DFT results

We ran DFT-r2SCAN on rutile HfO₂(1 1 0) surface and found that its surface formation energy is 1.26 J/m².
We ran r²SCAN+DMFT at 600 K on orthorhombic NiIrO₄ (Cmmm, orthorhombic) (remark: with mostly assumed scattering) and found that its paramagnetic DMFT electronic thermal conductivity at 600 K is 6.6 W/mK.
When rhombohedral LiSr₆Ga₆TaO₁₈ (R-3, rhombohedral) (carriers: electrons) is calculated with HSE06 with spin-orbit coupling where it matters, the electron effective mass is 0.42 m0.
When rhombohedral Hf₂V₃Si (R-3m, rhombohedral) is calculated with DFT-r2SCAN, the maximum local magnetic moment is 1.29 μB, the saturation magnetization is 0.00 T, the spin polarization ratio at the Fermi energy (absolute value) is 0.00 % and the FM stabilisation energy against the most favourable competing order is -31 meV per magnetic atom.
When triclinic Ca₆La₆ScGa₆Al₆Hf₆SbO₄₈(1 1 -1) surface (P1, triclinic) is calculated with DFT-r2SCAN, the surface formation energy is 1.38 J/m².
We ran r²SCAN+U on Na2CuTiO4 (P-1) and found that its bulk elastic modulus is 104 GPa.
When orthorhombic KInI₂ (Pnma, orthorhombic) is calculated with HSE06+D3, the net magnetic moment μ is 0.00 μ_B/atom.
When orthorhombic PbSn₂O₆ (Pbcn, orthorhombic) is calculated with DFT-r2SCAN, the formation energy is -1.55 eV/atom.
We ran DFT-r2SCAN on MoPt2-type WPt₂(0 5 1) surface and found that its work function φ is 5.35 eV.
When hexagonal KDy₂CuO₄ (P6₃/mmc, hexagonal) is calculated with r²SCAN+U, the V/N is 15.7 Å³/atom.
We ran DFT-r2SCAN on orthorhombic ordered Cs₀.₅Na₀.₅HgF₃ (Pmc2₁, orthorhombic) and found that its V/N is 17.2 Å³/atom.
We ran DFT-r2SCAN on KWN2 (P4/nmm) and found that its energy width ΔE of the transparent range above the lowest plasmon resonance is 0.52 eV, its width of the spectral range with hyperbolic behavior is 0.86 eV, its C* is 7, its L* is 55, its CIE a* is -6 and its colour coordinate b* is 2.
When CuGaGe2P4 (Pc) is calculated with r²SCAN+rVV10, the ρ is 4.36 g/cm3, the E_compound − E_competing phases is 13 meV/atom and the cohesive energy of the solid is 3.92 eV/atom.
When Heusler Ru₂TiAl (Fm-3m, cubic) is calculated with DFT-r2SCAN, the net magnetic moment μ is 0.00 μ_B/atom.
When the (010) surface of Ca2MoO5 (C2) is calculated with DFT-r2SCAN (remark: may be polar), the surface formation energy is 0.81 J/m².
We ran isotropic Eliashberg theory in r²SCAN on cubic LiScRhH₆ (F-43m, cubic) (spin-orbit: if heavy) and found that its superconducting transition temperature from isotropic Eliashberg theory is 2.2 K.
We ran DFT-r2SCAN on tetragonal Zr₂HgZn₂ (P4/mbm, tetragonal) and found that its net magnetic moment μ is 0.00 μ_B/atom.
We ran DFT-r2SCAN on tetragonal Nb₉AuIn (I4mm, tetragonal) and found that its bulk elastic modulus is 170 GPa.
We ran r²SCANh on tetragonal Zn₁₀Si₉As₁₂P₄Te₄ (I-4, tetragonal) and found that its ion-clamped dielectric constant is 9.82, its lowest zone-center optical phonon frequency is 63 cm^-1 and its top of the phonon spectrum at Γ with the LO–TO correction applied is 477 cm^-1.
We ran G0W0@r²SCAN, with r²SCAN's spin-orbit correction on rhombohedral Tl₄Ge₈S₃ (R-3m, rhombohedral) (wavelength: 850, thickness: 1500, diameter: 20, bias: 2, gap: G0W0, bands: hse06) and found that its theoretical band gap energy E_g of the photodiode material is 0.69 eV.
We ran r²SCAN, at 0 K, by one route on Rb3Bi2SbF12 (Pna21) and found that its spontaneous electric polarisation (P_s) is 41.1 μC/cm².
Experimentally, FeBO3 (R-3c) has an ordered moment of 4.7 μB (for Fe, 77 K) and a saturation magnetisation of 0.011 T (calcite type, 300 K, weak ferromagnetic moment). We ran r²SCAN+U on calcite-type FeBO₃ (R-3c, rhombohedral) and found that its maximum local magnetic moment is 4.05 μB, its saturation magnetization is 0.00 T and its FM stabilisation energy against the most favourable competing order is -111 meV per magnetic atom.
When TiMoC2 (I41/amd) is calculated with DFT-r2SCAN, the bulk elastic modulus is 312 GPa.
When tetragonal AgInSi₂Sb₄ (I-42m, tetragonal) is calculated with r²SCAN+rVV10, the net magnetic moment μ is 0.00 μ_B/atom.